First-principles data

VNi4Ga (C2/m)
functional: DFT-r2SCAN
quadrupole coupling size (Ga): 13.8 MHz
highest NQR line (Ga): 7.01 MHz

AgSn3Se6 (R3, rhombohedral)
functional: r2SCAN+rVV10
shear modulus: 18.3 GPa
Young's modulus: 48.8 GPa
Poisson ratio: 0.34
density: 6.04 g/cm³
hydrostatic bulk modulus: 47.1 GPa
universal anisotropy index: 0.66

Cr2Rh6Pd (C2/m, monoclinic)
functional: DFT-r2SCAN
plasma frequency: 4.49 eV
rms Fermi velocity: 3.41 ×10⁵ m/s
resistivity times mean free path: 9.36 ×10⁻¹⁶ Ω m²
lowest plasma frequency: 4.21 eV
highest plasma frequency: 4.74 eV
resistivity times mean free path along best axis: 8.88 ×10⁻¹⁶ Ω m²

Tl2Zn3TcF12 (R-3m, rhombohedral)
functional: DFT-r2SCAN
formation energy: -2.42 eV/atom

MgCuAu2 (Fm-3m, cubic)
functional: DFT-r2SCAN
interband ε2 (3 eV): 6.0
interband ε2 (5 eV): 3.3

K5TcO4Cl2 (Amm2, orthorhombic)
functional: DFT-r2SCAN
energy above hull: 35 meV/atom
cohesive energy: 3.90 eV/atom
density: 2.60 g/cm³

TiPd4Au (Cmme)
functional: DFT-r2SCAN
interband ε2 (0.5 eV): 68
interband ε2 (0.75 eV): 59
interband ε2 (1 eV): 43
interband ε2 (1.25 eV): 41
interband ε2 (1.5 eV): 41
interband ε2 (2 eV): 38

MgWIr2 (P4/mmm, tetragonal), 193Ir Mössbauer spectroscopy
functional: DFT-r2SCAN
isomer shift against Ir metal (Ir): 0.67 mm/s

K3Pu2O5F2 (P-1, triclinic)
functional: r2SCAN+U
net magnetic moment: 0.00 μB/atom

La5ZnSe4 (I4/m, tetragonal)
functional: r2SCAN+rVV10
states at the Fermi level per eV per atom of its element (La 5d): 0.66
states at the Fermi level per eV per atom of its element (La 4f): 0.12
states at the Fermi level per eV per atom of its element (Zn 3d): 0.010
states at the Fermi level per eV per atom of its element (Se 4p): 0.066

C3H7MnNO6 (Pna21, orthorhombic)
functional: r2SCAN+U+rVV10
electrons per atom (filled shells, N 2p): 4.2
band centre from the valence band top (filled shells, N 2p): -8.27 eV
electrons per atom (filled shells, H 1s): 0.6
band centre from the valence band top (filled shells, H 1s): -7.54 eV
electrons per atom (filled shells, Mn 3d): 5.2
band centre from the valence band top (filled shells, Mn 3d): -2.02 eV

Cr2TiO5 (C2/c)
functional: r2SCAN+U
shear modulus: 112 GPa
Young's modulus: 284 GPa
Poisson ratio: 0.27
density: 4.72 g/cm³
hydrostatic bulk modulus: 201 GPa
universal anisotropy index: 0.44